First-principles data

Formula, Symmetry, Case, Functional, Remark, Volume [Å³ per atom]
TaMo8, I4/mmm, at 4.5 GPa, optB88-vdW, -, 15.9
AlGa3NAs3, Pm, -, PBEsol, -, 19.2
Ti2Ge, No. 140, -, MACE-MPA-0 (machine-learned potential), -, 16.0
VFe4Pd, No. 216, -, PBEsol, doubtful, 11.7
W2RuNi, No. 25, -, PBEsol, -, 13.8
RbHgInBr6, P312, -, r2SCAN+D3(BJ)-ATM, -, 36.3
TiVGe, P4/nmm, -, r²SCAN, -, 15.0
stannite Cu2CdSiTe4, I-42m, -, PBEsol, -, 27.3
Sr6GeO8, No. 225, -, PET-OMat-S+D3(BJ) (machine-learned potential), -, 16.9
B4PAs2Sb, No. 25, (100) plane strained biaxially by +1%, PBEsol, -, 14.3
YNiB2, No. 38, P = 6 GPa, OFR2, -, 12.9
CaBiAsO6, P312, +0.5% biaxial strain in the (11-20) plane, r²SCAN, -, 13.2